[SevenNet-l3i5 (machine-learned potential)] LiZr3 (Pmmn): lowest optical phonon at the zone centre (negative if imaginary) = 42.47 cm⁻¹
[PBEsol] AgIn2SnBi (P3m1): lowest optical phonon at the zone centre (negative if imaginary) = 57.67 cm⁻¹
[r2SCAN] CuTa2Sb3 (P-4m2): lowest optical phonon at the zone centre (negative if imaginary) = 84.25 cm⁻¹
[rVV10] ZrPt2S2Se4 (P3m1): lowest optical phonon at the zone centre (negative if imaginary) = 26.27 cm⁻¹
[SevenNet-l3i5+D3(BJ) (machine-learned potential)] Sc7InN8 (I4/mmm): lowest optical phonon at the zone centre (negative if imaginary) = 134.4 cm⁻¹
[MACE-MPA-0 (machine-learned potential)] TiGaB (P-6m2): lowest optical phonon at the zone centre (negative if imaginary) = 141.1 cm⁻¹
[r2SCAN] MgZn2S2Te (P3m1): lowest optical phonon at the zone centre (negative if imaginary) = 48.42 cm⁻¹, mean lattice thermal conductivity at 300 K = 9.174 W/(m K), lattice thermal conductivity across the c axis at 300 K = 10.18 W/(m K), lattice thermal conductivity along the c axis at 300 K = 7.162 W/(m K), mean lattice thermal conductivity at 300 K with a single isotope of each element = 9.499 W/(m K)
[SevenNet-0 (machine-learned potential)] LaRuP (P63/mmc): lowest optical phonon at the zone centre (negative if imaginary) = -63.70 cm⁻¹
[PET-OMat-S (machine-learned potential)] AgCu2Ti (I-4m2): lowest optical phonon at the zone centre (negative if imaginary) = 129.5 cm⁻¹
[HSE06] YZrCu2Al2 (P-6m2), with the lattice vectors of YZrCu2Ga2: lowest optical phonon at the zone centre (negative if imaginary) = 94.46 cm⁻¹
[HSE06] Pt6AuBi (Fm-3m): lowest optical phonon at the zone centre (negative if imaginary) = 54.63 cm⁻¹
[LDA] CdI2-type ZrTe2, +4.5% axial strain along [1-100] at fixed cross-section: lowest optical phonon at the zone centre (negative if imaginary) = 101.0 cm⁻¹
[PBEsol] NiAs-type SnCu, +1.5% [0001]/[11-20] shear strain: lowest optical phonon at the zone centre (negative if imaginary) = 111.7 cm⁻¹
[LDA] half-Heusler ZrIrSb: lowest optical phonon at the zone centre (negative if imaginary) = 181.7 cm⁻¹
[r2SCAN] YBi2O4Br (P4/mmm): lowest optical phonon at the zone centre (negative if imaginary) = 58.02 cm⁻¹, mean lattice thermal conductivity at 300 K = 7.574 W/(m K), lattice thermal conductivity across the c axis at 300 K = 10.51 W/(m K), mean lattice thermal conductivity at 300 K with a single isotope of each element = 7.614 W/(m K)
[PET-OMat-S (machine-learned potential)] Au2AgNiIn2 (C2), +1% biaxial strain in the (010) plane: lowest optical phonon at the zone centre (negative if imaginary) = 29.72 cm⁻¹